Ta2FeGaO8 (Cm, #8) by HSE06 (remark: doubtful: two programs disagree under PBEsol) => computed energy band gap 3.30 eV